Computed values

tetragonal Si2 Ta2 W1 (P4/mbm), neutral vacancy on the W sublattice, relative to the pure elements, supercell of 30 atoms / MS1 (remark: doubtful: it includes the strain energy of another functional's geometry) / formation energy E_f: 1.77 eV
LuGe2TaO8 (I-4), S substituting for O (site 2 of 2), 1 in 16 / r²SCAN+rVV10 / energy of substitution: 4.51 eV
tetragonal Cu1 Pd9 Sn2 (P4/mmm), substitutional Ga impurity at the Sn site, on 1 of 4 sublattice sites / optPBE-vdW / near-Fermi-level density of states (DOS, window half-width ≈ 0.4 eV): 0.853 states/eV per atom
Mn4GaAl (Cmmm), (100) surface, 7.8 Å film / GGA-PBEsol (remark: doubtful) / surface energy per unit area: 2.28 J/m2
orthorhombic Pd1 Pt7 Sn1 (Imm2) / r²SCAN / atomic volume: 15.7 Å^3/atom
monoclinic Fe2 Ge3 Sc4 Si1 (Cm) / MACE-MPA-0 (machine-learned potential) / heat of formation: -0.62 eV per atom
Y5NiAu4 (P4/mmm), (110) surface, 9.9 Å film / LDA / near-Fermi-level density of states (DOS, window half-width ≈ 0.2 eV): 0.843 states/eV per atom
Pd2AsTe (P21/c), (010) surface, 9.7 Å film / HSE / workfunction: 5.04 eV
orthorhombic ordered Cd0.5Hg0.5S (Pna2_1), (100) surface, 10.8-Å-thick slab / GGA-PBEsol / EA: 4.79 eV
trigonal Cu2 In1 La1 O4 (P-3m1), (11-20) surface, 7.2-Å-thick slab / HSE / surface energy per unit area: 0.53 J/m2
Ba3Au2Ge4 (C2/m) / GGA-PBEsol / atomic volume: 27.3 Å^3/atom
alpha-LiNbWO6, neutral W on the Li site, relative to the pure elements, supercell of 36 atoms / PET-MAD-S 1.6+D3(BJ) (machine-learned potential) / formation energy E_f: 2.86 eV